Calculated properties

| crystal | case | theory | remark | result |
|---|---|---|---|---|
| bilayer of GaSe-type GaInTe2 (Te-Ga-In-Te from the bottom) sliding from AbbA BaaB to AbbA CbbC stacking | stacking sequence read from the bottom up, capital letters denote anions | r2SCAN+rVV10 | not checked against measurements | sliding barrier out of AbbA CbbC stacking 18.86 meV per unit cell |
| 0°-aligned WS2 bilayer undergoing interlayer slip from AbA-BcB to AbA-CaC stacking | 4 GPa pressure applied perpendicular to the layers, first letter is the lowest site, anion sites in capitals | optB86b-vdW | not checked against measurements; this method probably binds layers somewhat too strongly | potential energy barrier for sliding one layer over the other 37.15 meV per unit cell; area-normalized sliding barrier 4.273 meV/Å² |
| a parallel bilayer of GaSe sliding from AbbA BccB to AbbA CaaC stacking | under a vertical pressure of 2 GPa, sites lettered from the bottom, anions in capitals | optB86b-vdW | not checked against measurements; sensitive to the choice of valence shells | potential energy barrier for sliding one layer over the other 32.31 meV per unit cell; area-normalized sliding barrier 2.621 meV/Å²; maximum shear stress along the interlayer sliding path 602 MPa |
| bilayer of α-In2Se3-type Al2Se3 (fourfold side down) sliding from AbBcA BaAcB to AbBcA CbBaC stacking | stacking sequence read from the bottom up, capital letters denote anions | rev-vdW-DF2 | not checked against measurements; rough, as the gap is nearly or fully closed; sensitive to the choice of valence shells; a change to the β form may be easier than sliding | sliding barrier (out of AbBcA BaAcB stacking) 15.79 meV per unit cell; sliding barrier per area (out of AbBcA BaAcB stacking) 1.286 meV/Å²; sliding barrier (out of AbBcA CbBaC stacking) 13.88 meV per unit cell |
| a bilayer of MoSiGeN4 (N-Si-N-Mo-N-Ge-N from the bottom) sliding from AbBcBbA BaAcAaB to AbBcBbA CbBaBbC stacking | sites lettered from the bottom, anions in capitals | r2SCAN+rVV10 | not checked against measurements | sliding barrier (out of AbBcBbA CbBaBbC stacking) 1.15 meV per unit cell; peak interlayer shear stress (out of AbBcBbA BaAcAaB stacking) 1234 MPa |